DFT results

r2SCAN run on corundum (Al₂O₃), carbon replacing aluminum adjacent to an oxygen self-interstitial, charge +1, atom: C with 4 O at 1.38 to 1.42 Å, part of the defect finished: ground-state q_Bader(C) = 2.12 e
transition-state theory on rev-vdW-DF2//r2SCAN+rVV10 run on Cl-terminated Si(001)-(2×1) under +3.0% in-plane strain, reaction Sn (second layer) + Si (top layer) → Sn (top layer) + Si (second layer) (direct exchange between the top two layers; the two bonded atoms swap places directly, with no adatom or vacancy to help), 2.51 nm² supercell (remark: not checked against measurements) finished: log10 of k in 1/s for the activated step at a temperature of 400 °C = -9.1, log10 of k in 1/s for the activated step at a temperature of 600 °C = -3.9, log10 of k in 1/s for the activated step at a temperature of 800 °C = -0.7, log10 of k in 1/s for the activated step at a temperature of 1000 °C = 1.6
TASK run on O-site vacancy near the SiO₂ (nitrided)/SiC (4H, polar faces) interface, interface 1: nitrided SiO₂/4H-SiC(0001), Si face, depth into amorphous SiO₂: 4.6 Å, site coordination: 2 Si (remark: one site in one model; one charge is only metastable; the same calculation in HSE06 missed its lab check) finished: (+2/0) charge transition level above the VBM of 4H-SiC = -0.37 eV, (+1/0) charge transition level above the VBM of 4H-SiC = -0.83 eV, (0/-1) charge transition level above the VBM of 4H-SiC = 3.95 eV
PBEsol run on layered hexagonal (held flat) Ga0.75Sc0.25N with O on 6.25% of the anion sites and compensating vacancies on 2.08% of the cation sites, stress-free, one quasi-random Ga35Sc12N45O3 cell (remark: not checked against measurements) finished: a lattice parameter = 3.419 angstrom, c lattice parameter = 4.555 angstrom
ωB97M-V//ωB97X-D3(BJ) run on gas-phase Si⁻ formation from Si(NCO)⁻ by NCO elimination (remark: not checked against measurements) finished: energy change on dissociation at 0 K = 4.58 eV
ωB97X-D3(BJ) run on SiH₂Cl₂ + (CH₃)₃CNH₂ → SiH₂ClNHC(CH₃)₃ + HCl (gas-phase protonolysis) finished: Δ‡S at 298 K and 1 bar (singlet PES, referenced to separated reactants) = -176.3 J/(mol K), zero-point vibrational energy contribution to the enthalpy of activation from separated reactants along the singlet path = -4.1 kJ/mol
RPBE on rescaled r2SCAN geometries run on RuAl (space group Pm3̄m), free-standing (110) nanofilm (thickness 0.84 nm), 4-monolayer film, J ∥ [001], 300 K (remark: not checked against measurements; functionals differ widely on its moments) finished: ballistic conductance normalised to width = 11.8 G₀/nm, ballistic Landauer conductance per cross-sectional area G/A = 1.07 ×10¹⁵ S/m², Sharvin conductance per unit area relative to the bulk value = 0.866, σ/σ_bulk (same constant τ) = 0.684
r2SCAN+rVV10 run on rutile TiO2 with 2 Al for Ti and 1 O vacancy in 16 formula units, lowest arrangement found, (110) film clamped to the lattice of RuO2, space group Cm, the ideal rutile cell's axes a ≤ b (remark: not checked against measurements; the rutile cell can't hold a distortion that may lower it; for one orientation of the dopants; undoped rutile TiO2 comes out much too soft; includes local shifts around the defects) finished: mean Ti polar displacement along the a axis = 0.042 angstrom, mean Ti polar displacement ⟨ub⟩ = 0.042 angstrom, average c-axis polar displacement of titanium atoms = 0.103 angstrom
r2SCAN run on CaSi₂ (space group R3̄m), carbon replacing silicon, Wyckoff 6c site of Si, shortest interatomic distance 2.38 Å (to Si) finished: point-defect relaxation volume from a 192-site supercell calculation = -24.5 Å3, minimum interatomic distance between the defect atom and Si = 2.01 angstrom, off-center displacement of the C defect atom = 0.25 angstrom, Bader charge of the C defect atom = -2.44 e
LAK run on one N atom replacing O in a W(110)/m-HfO₂(010)/W(110) heterostructure enriched in O by 5.6 atoms/nm², mixed Hf/W site (2 Hf, 2 W), 1.7 Å from the electrode's outermost plane at interface 1, 9.4×10¹³ cm⁻² (remark: one site in one model; only its sign was checked against measurements) finished: ΔΦe, positive for increasing effective work function = 0.10 eV
r2SCAN run on an interstitial N2 molecule in amorphous In2O3, mean over sites beside voids, Fermi level at the conduction band minimum, against N2 gas (remark: a learned potential made the glass; not checked against measurements; without dispersion) finished: formation energy of the defect in the 0 charge state = 1.11 eV
PBEsol ΔSCF on r2SCAN geometries run on diamond-cubic Ge (space group Fd-3m), P on Ge's site next to a vacancy of Ge, at the measured lattice, charge -1, atom: P with 3 Ge at 2.38 Å, part of the defect (remark: such values missed their lab check, which had only other elements; the ground state's spin is unsure; one k-point can split like atoms by about 0.3 eV; less sure, as charge may have moved towards the hole) finished: P 2p BE shift referenced to the phosphorus-on-germanium defect with charge +1 = -1.17 eV
rev-vdW-DF2//r2SCAN+rVV10 run on Mo(NMe2)4 adsorbed on β-Si3N4(0001) with 6.0 F and 6.0 NH per nm², molecular adsorbate, areal density 0.67 nm⁻² (remark: not checked against measurements) finished: electronic adsorption energy ΔE_ads, exothermic negative = -0.48 eV
r2SCAN+rVV10 run on O adatom on clean rutile SnO₂(110), θ = 0.78 nm⁻² finished: surface distortion energy = 1.01 eV, interaction energy between the distorted adsorbate and distorted surface = -3.26 eV, non-local dispersion part of the adsorption energy = -0.13 eV, change in zero-point energy upon adsorption = 0.08 eV, maximum adsorbate vibrational wavenumber (harmonic approximation) = 848 1/cm
rev-vdW-DF2 run on HF(ads) on CO-precovered Ru(0001) with a CO areal density of 3.9 × 10^14 cm⁻², supercell area of 1.02 nm² (remark: this method missed its lab check on clean surfaces; it binds differently on the clean surface) finished: coverage-induced change in adsorption energy from the clean surface (positive if weaker) = -0.22 eV
transition-state theory on RPBE//r2SCAN+rVV10 run on amorphous InGaZnO₄ with 6.9 OH/nm², reaction O-ZrCl3* + H2O → O-ZrCl2(OH)* + HCl (co-reactant's ligand exchange; following O-H* + ZrCl4 → O-ZrCl3* + HCl; the grafted Zr is bonded to one O and one OH of the surface), 1.16 nm² supercell (remark: r2SCAN+rVV10 missed its lab check on barriers; a higher saddle may lie on the way; one patch of a glass that a learned potential made; other bonds change too; the products lie above the transition state; the reference surface relaxed to a lower form) finished: log10[k(400 °C)/s⁻¹], starting from the adsorbed state = 7.2
r2SCAN ΔSCF on r2SCAN+rVV10 geometries run on TiN(100) (clean surface), O atom (in CH3O2S; bonded to S, and to Ti of the surface; one of 2 alike) of reacted MeSO3H (split into CH3O2S (on Ti) and OH (on Ti)), θ = 0.86 nm⁻² (remark: not checked against measurements; other products may be lower) finished: core-level O 1s binding-energy shift (relative to O bonded to S in gaseous MeSO3H, after adding the adsorbate-free surface's work function) = -3.48 eV, initial-state part of the O 1s shift (relative to O bonded to S in gaseous MeSO3H, after adding the adsorbate-free surface's work function) = -0.70 eV, final-state (screening) part of the O 1s shift (relative to O bonded to S in gaseous MeSO3H, after adding the adsorbate-free surface's work function) = -2.78 eV
LAK with a full core hole on r2SCAN geometries run on amorphous mixed oxide of indium, gallium and zinc in the atomic proportions 1:2:1, O atom (neighbours Ga at 1.88 Å (which has 4 O), Zn at 2.01 Å (4 O), In at 2.16 Å (5 O), In at 2.49 Å (7 O)), quenched sample no. 2, free of defects, convolved with a 1 eV broadening function, energies calibrated on the observed peak of ZnO (remark: not checked against measurements; a learned potential made the glass) finished: O K-edge XAS peak cross-section (1st of 2 peaks) = 1.31 Mb, O K-edge absorption cross section at the 2nd of 2 peaks = 0.34 Mb
r2SCAN+rVV10 run on polar orthorhombic (Pca21) ZrO2 with Gd on 6.25% of the cation sites and compensating vacancies on 1.56% of the O sites, stress-free, one quasi-random Zr30Gd2O63 cell, uniform polarization reversal with oxygen crossing the cation planes, through Pbcm (remark: not checked against measurements) finished: polarization switching barrier = 143.7 meV per formula unit, energy difference between the reversed and initial states at fixed dopant positions = 16.5 meV per formula unit, Ps along c (ΔP/2) = 67.6 μC/cm2
r2SCAN ΔSCF run on amorphous In-Ga-Zn oxide (In:Ga:Zn = 4:2:3), O atom (of a hydroxyl; neighbours Zn at 2.02 Å (which has 4 O), Zn at 2.05 Å (4 O), In at 2.30 Å (6 O); H at 0.993 Å; 0.99 Å from the defect) at interstitial H (charge +1; as a hydroxyl; nearest metals Zn at 2.3 Å, Zn at 2.4 Å, In at 2.7 Å, In at 2.8 Å and Ga at 2.9 Å) (remark: a learned potential made the glass; the structure isn't a minimum in HSE06; includes a lasting rearrangement of the glass; without the cell's charged background, about 0.2 eV higher per unit of positive charge) finished: O 1s binding energy relative to the average for oxygen in the defect-free film = 1.49 eV
HSE06 on r2SCAN geometries run on a-In-Zn-O (cation ratio In:Zn = 1:1), O atom (bonded to 3 In and 1 Zn; 2.77 Å from the defect) at an O vacancy holding two H (charge 0; as two H on metals; the missing O was bonded to 2 In and 1 Zn; nearest metals Zn at 1.9 Å, In at 2.0 Å, In at 2.1 Å, In at 3.1 Å and In at 3.4 Å) (remark: such values missed their lab check; a learned potential made the glass; includes a lasting rearrangement of the glass) finished: ¹⁷O quadrupole coupling C_Q (eQV_zz/h) = -2.36 MHz
PBEsol run on a 2-atom Cu cluster on bare monoclinic HfO2(-111), lowest form found, unreacted with the surface (remark: the same calculation in r2SCAN+rVV10 missed its lab check) finished: binding energy per atom relative to isolated adatoms (positive = bound) = 0.96 eV, detachment energy of one atom to an isolated adatom = 1.92 eV, formation energy per metal atom (reference: bulk metal) = 1.65 eV, average binding energy per atom of the supported cluster, free-atom reference (positive = bound) = 2.43 eV
RPBE run on B19 AuCd (space group Pmma) (remark: not checked against measurements) finished: Sharvin conductance per unit area through the (111) plane = 0.760 ×10¹⁵ S/m², orientation-averaged ballistic conductance per unit area = 0.775 ×10¹⁵ S/m²
ωB97M-V//PBE0-D3(BJ) run on gas-phase reaction Ru(MeCp)(dmpd) + NH3 → Ru(dmpd)(NH2) + MeCpH, dmpd: 2,4-dimethylpentadienyl (remark: not checked against measurements) finished: reaction enthalpy at 298 K = 246.6 kJ/mol, free energy change ΔG for the reaction at 298 K, 1 bar = 233 kJ/mol, free energy change ΔG for the reaction at 500 K, 1 bar = 223 kJ/mol, free energy change ΔG for the reaction at 700 K, 1 bar = 214 kJ/mol
rev-vdW-DF2 run on a 4-layer stack of WSe2 in AbA BcB CbC BcB stacking, sites lettered from the bottom, anions in capitals (remark: not checked against measurements) finished: avg. ESP at layer 2 atoms minus avg. ESP at layer 1 atoms (bottom-up numbering) = -42.0 mV, avg. ESP at layer 3 atoms minus avg. ESP at layer 2 atoms (bottom-up numbering) = -1.0 mV, avg. ESP at layer 4 atoms minus avg. ESP at layer 3 atoms (bottom-up numbering) = -9.8 mV
r2SCAN+rVV10 run on amorphous SiO₂ with 4.1 OH/nm², reaction O-H* + Ru(tmm)(CO)3 → O-Ru(CO)3(tmm·H)* (Ru(tmm)(CO)3 = tricarbonyl(trimethylenemethane)ruthenium) at a full inhibitor layer of butanoic acid (bound by nPrCOOH + OH* → C4H7O2* + H2O; 3.4 per nm²), less one molecule per cell,, surface cell area 1.45 nm² (remark: an unconfirmed saddle; one patch of a glass that a learned potential made; the slab has a lower form) finished: H–C distance between the reacting atoms in the transition state = 1.23 angstrom, Ru–O distance between the reacting atoms in the transition state = 3.20 angstrom, O–H distance between the reacting atoms in the transition state = 1.60 angstrom, Ru–C distance between the reacting atoms in the transition state = 2.42 angstrom
optB88-vdW//rev-vdW-DF2 run on bond scission in adsorbed SiH₂I₂ yielding SiH₂I* + I* on the Si/Ti-terminated (131) plane of the C54 polymorph of TiSi₂ (Miller indices for a < b < c) (remark: the same calculation in rev-vdW-DF2 missed its lab check; it probably has a faster way to split) finished: transition-state level on the energy profile, with the gas-phase reactant as zero = -2.18 eV
r2SCAN + Landauer transport run on interstitial O solute at the asymmetric 52.2° Σ75 (3 4̄ 0)/(2 1̄1 10) boundary in fcc Rh, site no. 84 of 164 in order of increasing energy from a machine-learning potential, 0.92 solutes per nm² (remark: this method missed its lab check on pure metals' clean boundaries) finished: ΔRA relative to the clean boundary = 0.037 fΩ m², RA product = 0.451 fΩ m², ⟨R⟩ for electrons impinging from the (3 4̄ 0) grain = 51.4 %, ⟨R⟩ for electrons impinging from the (2 1̄1 10) grain = 51.0 %, Landauer conductance divided by cross-sectional area = 1.136 ×10¹⁵ S/m²
binary-encounter-Bethe (BEB) theory on Hartree-Fock orbitals with an ωB97M-V threshold run on gaseous SiCl2Br2, name: dibromodichlorosilane (remark: not checked against measurements) finished: total ionization cross section at an incident electron energy of 12 eV = 0.156 Å², total ionization cross section at an incident electron energy of 15 eV = 1.90 Å², total ionization cross section at an incident electron energy of 20 eV = 5.90 Å², total ionization cross section at an incident electron energy of 30 eV = 11.1 Å², total ionization cross section at an incident electron energy of 50 eV = 15.1 Å², total ionization cross section at an incident electron energy of 70 eV = 15.6 Å²
PBEsol on r2SCAN+rVV10 geometries run on a free-standing (001) film of 3 cation layers cut from monoclinic (P21/c) Hf0.5Zr0.5O2, Hf and Zr in alternate planes, bare (remark: not checked against measurements) finished: parent-crystal ΔE vs. bulk monoclinic (P21/c) = 0.1 meV per cation
scalar-relativistic r2SCAN run on an isolated pair of neutral Cl and Se atoms, lowest electronic state found finished: highest occupied molecular orbital (HOMO) energy at r = 1.1 Å = -3.23 eV, highest occupied molecular orbital (HOMO) energy at r = 1.2 Å = -3.44 eV, highest occupied molecular orbital (HOMO) energy at r = 1.3 Å = -3.69 eV, highest occupied molecular orbital (HOMO) energy at r = 1.4 Å = -3.97 eV, highest occupied molecular orbital (HOMO) energy at r = 1.5 Å = -4.26 eV, highest occupied molecular orbital (HOMO) energy at r = 1.6 Å = -4.55 eV
r2SCAN+rVV10//rev-vdW-DF2 run on adlayer of N(CH₃)₂ on the Al-terminated (110) surface of Al₃Ti, supercell area of 1.4 nm² (remark: not checked against measurements) finished: adlayer energy of formation normalized per adsorbate, 0.7 adsorbates per nm², reference gases CH₄, NH₃ and H₂ = 0.95 eV, adlayer energy of formation normalized per adsorbate, 1.4 adsorbates per nm², reference gases CH₄, NH₃ and H₂ = 0.95 eV, adlayer energy of formation normalized per adsorbate, 2.1 adsorbates per nm², reference gases CH₄, NH₃ and H₂ = 0.98 eV, adlayer energy of formation normalized per adsorbate, 2.9 adsorbates per nm², reference gases CH₄, NH₃ and H₂ = 1.04 eV, adlayer energy of formation normalized per adsorbate, 3.6 adsorbates per nm², reference gases CH₄, NH₃ and H₂ = 1.10 eV, adlayer energy of formation normalized per adsorbate, 4.3 adsorbates per nm², reference gases CH₄, NH₃ and H₂ = 1.16 eV